We ran DFT-HSE06 on orthorhombic BeSiN2 [Pna21] and found that its net magnetization is 0.00 Bohr magnetons per atom.
When orthorhombic Mg<sub>3</sub>AsN [No. 62] is calculated with DFT-r2SCAN, the net magnetization is 0.00 Bohr magnetons per atom.
We ran DFT-r2SCAN on rhombohedral Th<sub>3</sub>NpN<sub>6</sub> [No. 148] (remark: the magnetic order is undecided) and found that its net magnetization is 0.00 Bohr magnetons per atom.
When tetragonal CuCd<sub>2</sub>BSe<sub>4</sub> [No. 82] is calculated with DFT-HSE06, the net magnetization is 0.00 Bohr magnetons per atom.
We ran optB86b-vdW on monoclinic AgAuCl<sub>4</sub> [No. 15] and found that its net magnetization is 0.00 Bohr magnetons per atom.
We ran DFT-r2SCAN on hexagonal Ca<sub>2</sub>Ni<sub>12</sub>As<sub>7</sub> [No. 174] and found that its net magnetization is 0.00 Bohr magnetons per atom.
When monoclinic Li<sub>2</sub>ErCuBr<sub>6</sub> [No. 5] is calculated with DFT-PBEsol (remark: 4f moments left out), the net magnetization is 0.00 Bohr magnetons per atom.
When tetragonal CuAlGeSe<sub>4</sub> [No. 82] is calculated with r2SCAN+rVV10, the net magnetization is 0.00 Bohr magnetons per atom.
When orthorhombic TaNbW<sub>2</sub>S<sub>8</sub> [No. 25] is calculated with DFT-HSE06, the net magnetization is 0.01 Bohr magnetons per atom.
We ran r2SCAN+rVV10 on cubic MgZn<sub>3</sub>Se<sub>4</sub> [No. 215] and found that its net magnetization is 0.00 Bohr magnetons per atom.
We ran r2SCAN+rVV10 on hexagonal AcN [No. 186] and found that its net magnetization is 0.00 Bohr magnetons per atom.
When cubic Nd<sub>6</sub>TmS<sub>8</sub> [No. 225] is calculated with DFT-r2SCAN (remark: 4f moments left out), the net magnetization is 0.00 Bohr magnetons per atom.